HSE06 hybrid DFT predicts that the (Ca(Al)–Vac(O)) defect complex in alpha-alumina (charge +2, spin 1/2, about C1 symmetry, nucleus: Al with 6 O at 1.85 to 1.95 Å, 1.94 Å from the atom with the most spin) has a ²⁷Al quadrupolar coupling constant of 5.17 MHz, an EFG asymmetry parameter η of 0.64, a ∫(ρ↑ − ρ↓) dV over the atom's Voronoi cell of -0.005 electrons, an integrated s spin density inside the atomic PAW sphere of -0.002 electrons, a p-orbital spin population in the atom's PAW sphere of -0.004 electrons and a d-orbital spin population in the atom's PAW sphere of -0.001 electrons.

HSE06 hybrid DFT predicts that Sn(Al) in w-aluminum nitride (charge 0, spin 1/2, about Cs symmetry, nucleus: Al with 4 N at 1.88 to 1.89 Å, 3.06 Å from the atom with the most spin, mean of 2 alike) (remark: this charge is never the stable one) has a ²⁷Al quadrupolar coupling constant of -2.11 MHz, an EFG asymmetry parameter η of 0.68, a ∫(ρ↑ − ρ↓) dV over the atom's Voronoi cell of 0.002 electrons, an integrated s spin density inside the atomic PAW sphere of -0.001 electrons and a p-orbital spin population in the atom's PAW sphere of -0.001 electrons.

DD-PBE0 on HSE06 geometries gives Al on Zr's site next to Al on Zr's site in HfZrO4 (Pc) (polar orthorhombic phase, Hf and Zr in alternate (001) planes, charge -1, spin 1/2, about C1 symmetry, nucleus: Al with 6 O at 1.87 to 2.04 Å, part of the defect, 1.87 Å from the atom with the most spin) (remark: this charge is never the stable one) a ²⁷Al quadrupolar coupling constant of -5.49 MHz and a ∫(ρ↑ − ρ↓) dV over the atom's Voronoi cell of -0.009 electrons.

PBEsol on HSE06 geometries gives the (Al(Y)–Ge(Y)) defect complex in cubic yttrium oxide (charge 0, spin 1/2, on the Y site with 6 O at a mean 2.28 Å and the Y site with 6 O at a mean 2.28 Å, about C1 symmetry, nucleus: Al with 4 O at 1.82 to 1.89 Å, part of the defect, 3.87 Å from the atom with the most spin) (remark: this charge is never the stable one) a ²⁷Al quadrupolar coupling constant of -5.36 MHz and a ∫(ρ↑ − ρ↓) dV over the atom's Voronoi cell of 0.001 electrons.